First-principles data

MgPt5 [Cmmm], +0.75% uniaxial strain along [100] by r²SCAN+SOC → density of states within about 0.2 eV of the Fermi level 0.757 states/eV per atom
VPd [Pmma, no. 51], under uniaxial strain of -0.75% in the [100] direction by LDA → density of states within about 0.2 eV of the Fermi level 1.211 states/eV per atom, mean Fermi velocity 2.739 10⁵ m/s
Ga3Al2N4P [R3m, no. 160], +1% equibiaxial strain in (10-10), other strain components zero by optB88-vdW → density of states within about 0.2 eV of the Fermi level 0.064 states/eV per atom
InAl2NSb2 [Imm2, no. 44] by MVS → density of states within about 0.2 eV of the Fermi level 0.025 states/eV per atom
ReIr5 [Cmmm, no. 65], +3% equibiaxial strain in (001) by HSE06 → density of states within about 0.2 eV of the Fermi level 0.598 states/eV per atom, energy relative to the unstrained cell 52.98 meV/atom, mean in-plane stress, positive in tension 18.80 GPa
InGa3N3As [Cm, no. 8], +3% equibiaxial strain in (010), other strain components zero by r2SCAN → density of states within about 0.2 eV of the Fermi level 0.071 states/eV per atom, energy relative to the unstrained cell 24.54 meV/atom, mean in-plane stress, positive in tension 8.256 GPa
Au5In [P4/mmm, no. 123] by r2SCAN → density of states within about 0.2 eV of the Fermi level 0.332 states/eV per atom, Drude plasma energy (mean over directions) 7.595 eV, Drude plasma energy (in the basal plane) 7.799 eV, Drude plasma energy (along c) 7.169 eV, resistivity times mean free path, ρλ (mean over directions) 10.08 10⁻¹⁶ Ω m², resistivity times mean free path, ρλ (in the basal plane) 9.739 10⁻¹⁶ Ω m²
ScTa5 [P-62m, no. 189] by PBEsol → density of states within about 0.2 eV of the Fermi level 1.266 states/eV per atom
K2TiRuC6 [Fm-3m, no. 225] by PBEsol → density of states within about 0.2 eV of the Fermi level 0.472 states/eV per atom
Nb6InSn [Pm-3, no. 200], under uniaxial strain of +2% in the [001] direction by PBEsol → density of states within about 0.2 eV of the Fermi level 1.423 states/eV per atom, energy relative to the unstrained cell 3.275 meV/atom, uniaxial stress, positive in tension 2.915 GPa
BaLa2Pt [R3m, no. 160], cell parameters taken from BaLa2Co by BLYP → density of states within about 0.2 eV of the Fermi level 1.310 states/eV per atom, mean Fermi velocity 2.060 10⁵ m/s
Zr2TiCu [P4/mmm, no. 123], +3% equibiaxial strain in (100) by HSE06 → density of states within about 0.2 eV of the Fermi level 0.574 states/eV per atom, mean Fermi velocity 3.348 10⁵ m/s, energy relative to the unstrained cell 18.54 meV/atom, mean in-plane stress, positive in tension 5.402 GPa
ordered HgS0.5Te0.5 [R3m, no. 160] by PBEsol → density of states within about 0.2 eV of the Fermi level 0.086 states/eV per atom
RbReCl6 [R-3] by optB88-vdW → density of states within about 0.2 eV of the Fermi level 0.604 states/eV per atom, spin polarisation near the Fermi level 99.99 %, largest spin moment on one atom 1.536 μB
MgHf3N4 [Pm-3m, no. 221], [001]–[110] shear strain: +3.6% by PBEsol → density of states within about 0.2 eV of the Fermi level 0.150 states/eV per atom, energy relative to the unstrained cell 7.577 meV/atom, shear stress 6.108 GPa
Ba2Pd3P [Pmm2, no. 25] by r2SCAN → density of states within about 0.2 eV of the Fermi level 0.485 states/eV per atom, Drude plasma energy (mean over directions) 3.235 eV, resistivity times mean free path, ρλ (mean over directions) 23.61 10⁻¹⁶ Ω m²